DFT results

According to DFT-PBEsol, BaIn2Ga2 (space group I4/mmm) (at 2 GPa) has a frequency of the lowest Γ-point optical mode (negative values denote imaginary frequencies) of 49.83 cm-1.

According to DFT-PBEsol, KPF₆ (potassium hexafluorophosphate) (space group Fm3̄m, no. 225) (remark: doubtful) has a mean K-site bond distance (CN = 6) of 2.617 angstrom.

At the mBJ level, AgBi₂PO₆ (space group P2/m, no. 10) shows a hole conductivity effective mass (directional harmonic mean) of 1.871 m_0.

According to DFT (LDA), YGaF6 (space group Fm-3m) (+2% biaxial strain in the (001) plane) has a ⟨ε∞⟩ of 2.063, an orientationally averaged refractive index in the long-wavelength limit of 1.436 and a birefringence (ne − no) of -0.004.

According to GAM, PtNi (space group R3̄m, no. 166) has a V/N of 14 A^3/atom.

At the OFR2 level, BaAgC₂ (space group P4/mmm, no. 123) shows an enthalpy of formation of 1.4 eV atom⁻¹.

At the DFT-HSE06 level, Cs₃TeO₄F (space group P4̄3m, no. 215) (+1.5% biaxial strain in the (111) plane) shows a calculated band gap Eg of 5.0 eV.

At the DFT-PBEsol level, MgIr₂ZnGa₂ (space group P3̄m1, no. 164) shows a ρλ along the c-axis of 17.32 10⁻¹⁶ Ω m².

According to r2SCAN+rVV10, Zr2TiSe6 (space group C2/m) has a V/N of 25 A^3/atom.

According to DFT-HSE06, Sn₂Cd₃SSe₄ (space group R3m, no. 160) (on the lattice of Sn2Ge3SSe4) (remark: doubtful) has a calculated band gap Eg of 0.4 eV.

At the PET-OMAD-S (machine-learned potential) level, MgZnSeTe (space group R3m, no. 160) shows a V/N of 27 A^3/atom.

According to EAM (force field), TiWCu (space group P4/nmm, no. 129) has a second-order elastic constant C44 of 90.99 GPa, a VRH Poisson's ratio of 0.288, a vL (polycrystal) of 4.769 km s⁻¹, a shear sound speed (polycrystalline) of 2.602 km s⁻¹ and a ΘD (elastic) of 347.6 K.

At the DFT-r2SCAN level, TiMo₂Zr₆N₃ (space group C2/m, no. 12) shows a ρ of 6.833 g/cm^3, an average nearest-neighbor distance of 2.124 angstrom, a lattice parameter a of 5.242 angstrom, a b-axis lattice constant of 10.07 angstrom, a lattice parameter c of 7.725 angstrom and an angle between the a and c axes of the conventional cell of 98.71 degrees.

At the DFT-HSE06 level, Ta₅Rh (space group P4/mmm, no. 123) shows an electronic density of states near the Fermi level (within about 0.2 eV) of 0.637 states/eV per atom.

At the PET-OMAD-S (machine-learned potential) level, VCr₃ (space group Fm3̄m, no. 225) shows a GH of 71.40 GPa, an isotropic Young's modulus in the Voigt–Reuss–Hill (VRH) scheme of 194.1 GPa, a second-order elastic constant C11 of 398.9 GPa, a second-order elastic constant C12 of 144.2 GPa, a second-order elastic constant C44 of 47.48 GPa and a VRH Poisson's ratio of 0.359.

When unstrained Ta2O5 (phase not stated) is measured, the band gap is 4.0 eV. At the DSH level, Ta₂O₅ (tantala) (space group Pmmn, no. 59) (+3% biaxial strain in the (001) plane) shows a calculated band gap Eg of 4.4 eV.